First-principles data

compound  symmetry  experiment  theory  remark  result
ThMn2Ge2  I4/mmm  ThMn2Ge2 (phase not stated): ordered moment 1.8 μB (for Mn, 80 K, approximate, common to the compound series, neutron diffraction)  r²SCAN  -  largest atomic moment 3.60 μB; magnetisation 0.00 T; size of the spin polarisation at Fermi level 0.00 %; lead of parallel spins over the best other order -135 meV per magnetic atom
Li5Ni2O2F5  No. 139  -  r²SCAN+U  -  largest atomic moment 1.66 μB; magnetisation 0.00 T; lead of parallel spins over the best other order -82 meV per magnetic atom
Fe4Zn  No. 69  -  r²SCAN  the magnetic order is undecided  largest atomic moment 2.79 μB; magnetisation 2.03 T; size of the spin polarisation at Fermi level 42 %; lead of parallel spins over the best other order 3 meV per magnetic atom
CaCr2O(PO4)2  No. 62  -  r²SCAN+U  the magnetic order is undecided  largest atomic moment 2.49 μB; magnetisation 0.43 T; lead of parallel spins over the best other order 0.0 meV per magnetic atom
NaMn3I8  No. 166  -  r²SCAN+rVV10  -  largest atomic moment 4.44 μB; magnetisation 0.40 T; size of the spin polarisation at Fermi level 100 %; lead of parallel spins over the best other order 5 meV per magnetic atom
Sr4BiO7  No. 4  -  r²SCAN  the magnetic order is undecided  largest atomic moment 0.80 μB; magnetisation 0.06 T; lead of parallel spins over the best other order 0.0 meV per magnetic atom
FeMoO4  No. 2  -  r²SCAN  -  largest atomic moment 3.45 μB; magnetisation 0.58 T; lead of parallel spins over the best other order 5 meV per magnetic atom
Sr2V3O8  No. 12  -  r²SCAN+U  the magnetic order is undecided  largest atomic moment 0.81 μB; magnetisation 0.21 T; lead of parallel spins over the best other order 0.0 meV per magnetic atom
Cu2CoB2O6  No. 14  -  r²SCAN+U  -  largest atomic moment 2.63 μB; magnetisation 0.00 T; lead of parallel spins over the best other order -5 meV per magnetic atom
Fe13Sn2  No. 2  -  r²SCAN  -  largest atomic moment 2.87 μB; magnetisation 2.05 T; size of the spin polarisation at Fermi level 38 %; lead of parallel spins over the best other order 75 meV per magnetic atom
Magnéli phase V4O7  -  -  r²SCAN+U  -  largest atomic moment 1.43 μB; magnetisation 0.63 T; lead of parallel spins over the best other order 7 meV per magnetic atom
CdNpO4  No. 65  -  r²SCAN  -  largest atomic moment 0.94 μB; magnetisation 0.00 T; lead of parallel spins over the best other order -7 meV per magnetic atom
MnCr2O8  No. 2  -  r²SCAN+U  -  largest atomic moment 2.52 μB; magnetisation 0.00 T; lead of parallel spins over the best other order -7 meV per magnetic atom
MgIrO4  No. 14  -  r²SCAN  -  largest atomic moment 0.76 μB; magnetisation 0.00 T; size of the spin polarisation at Fermi level 0.00 %; lead of parallel spins over the best other order -73 meV per magnetic atom
Ca3GeN  No. 221  -  r²SCAN  -  largest atomic moment 0.30 μB; magnetisation 0.06 T; size of the spin polarisation at Fermi level 44 %; lead of parallel spins over the best other order 8 meV per magnetic atom
antiperovskite Ce3AlN  Pm-3m  -  r²SCAN  the magnetic order is undecided  largest atomic moment 0.79 μB; magnetisation 0.00 T; size of the spin polarisation at Fermi level 0.00 %; lead of parallel spins over the best other order 0.0 meV per magnetic atom